HSE06 run on Th6P5 in C2/m, spin polarization neglected finished: mass per unit volume = 8.79 g cm⁻³
r²SCAN run on GaCr2Ge in P21 finished: mass per unit volume = 6.85 g cm⁻³, energy relative to competing phases = 83 meV atom⁻¹, E_coh = 3.42 eV atom⁻¹, electronic DOS g(EF) = 0.30 per eV per atom
r²SCAN run on L11 CuPt finished: shear elastic modulus = 82 GPa, elastic modulus (E) = 219 GPa
r²SCAN+rVV10 run on Sn5Te4 in P-3m1 finished: ΔHf = -0.16 eV atom⁻¹
r²SCAN run on NiFe8 in P63/mmc finished: calculated band-gap energy = 0.00 eV
HSE06 run on CaS3O9 in C2 finished: calculated band-gap energy = 4.10 eV
r²SCAN run on Ru2Pr3O8 in P4/mmm (remark: 4f moments left out) finished: net magnetic moment μ = 0.00 μB/atom
r²SCAN run on Mo4HfC5 in I4/m finished: mass per unit volume = 9.54 g cm⁻³, energy relative to competing phases = 228 meV atom⁻¹, E_coh = 6.82 eV atom⁻¹, electronic DOS g(EF) = 0.39 per eV per atom
HSE06 run on Co3La2O7 in P21 finished: calculated band-gap energy = 1.97 eV
r²SCAN+rVV10 run on TiMgLuH7 in C2/m finished: ΔHf = -0.47 eV atom⁻¹
isotropic Eliashberg theory in r²SCAN run on V3B4 in Immm finished: Tc (iso. Eliashberg, r2SCAN) = 0.0 K
r²SCAN run on NbLa2O4 in I-4m2 finished: max. atomic moment = 0.16 Bohr magnetons, magnetisation μ0M = 0.01 T, absolute spin polarisation at the Fermi level = 11 %, energy gain of the FM state over the most stable alternative spin configuration = 8 meV per magnetic atom